Simulation summary

Formula, System, Functional, Remark, Result
half-reaction [TiF3(OH)(H2O)2](aq) + H⁺(aq) + e⁻ ⇌ [TiF3(H2O)3](aq), -, ωB97M-V/SMD//B3LYP-D4 with 12 explicit outer waters, the method's mean absolute error on like measurements is 0.19 V, standard half-cell reduction potential versus SHE 0.27 V
GaAs, "Ga on the As site complexed with an As vacancy, net spin 0 μB at charge +1 and 1 μB at charge 0, in a metastable form at charge 0", DD-r2SCAN, "such barriers missed their lab check, and real ones can be far lower", "height of the crossing point above the initial-state minimum in the configuration coordinate diagram, hole capture at q = 0 0.09 eV"